compound	system	method	remark	result
free-standing (010) slab of monoclinic (P21/c) ZrO₂ with 6 cation layers	1 NH₃ adsorbed on each surface per 27 Å² cell	r2SCAN+rVV10	not checked against measurements	mean surface M–(μ_2-OH) distance 2.18 Å; mean Bader charge q_B of surface OH species shared by 2 metal centres -0.71 e
a free-standing (100) film of 6 cation layers cut from polar orthorhombic (Pca21) HfO2	polar axis c, with 2 HF taken up on each face per 25 Å² cell	r2SCAN+rVV10	not checked against measurements	mean surface M–(μ_2-OH) distance 2.11 Å; mean Bader charge q_B of surface OH species shared by 2 metal centres -0.63 e
polar o-phase (Pca21) Hf₀.₅Zr₀.₅O₂ (101) film with 8 layers of metal ions and vacuum on both sides	polar axis along c, alternating Hf and Zr planes, 3 H₂O adsorbed on each surface and 1 H⁺ transferred from the positive to the negative surface per 37 Å² cell	r2SCAN+rVV10	not checked against measurements	average bond length of OH coordinated to 2 cations on the positively polarized surface 2.28 Å; average Bader charge q_B of OH bridging 2 cations on the positively polarised face -0.71 e; average bond length of OH coordinated to 3 cations on the positively polarized surface 2.29 Å; average Bader charge q_B of OH bridging 3 cations on the positively polarised face -0.69 e; mean bond length ⟨d⟩ between H₂O and its 1 cation neighbour on the face with positive bound charge 2.25 Å; average Bader charge q_B of H₂O attached to 1 cation on the positively polarised face 0.00 e
freestanding anatase-phase (I41/amd) TiO₂ nanosheet with (001) faces and 6 cation layers	2×2 lateral supercell (A = 57 Å²), top and bottom surfaces each carrying 3 H₂O	r2SCAN+rVV10	not checked against measurements	mean surface M–(μ_2-OH) distance 2.08 Å; mean Bader charge q_B of surface OH species shared by 2 metal centres -0.64 e; ⟨d_M–H₂O⟩ for 1-coordinate surface H₂O 2.15 Å; net Bader charge averaged over surface H₂O units each bonded to 1 metal ion 0.05 e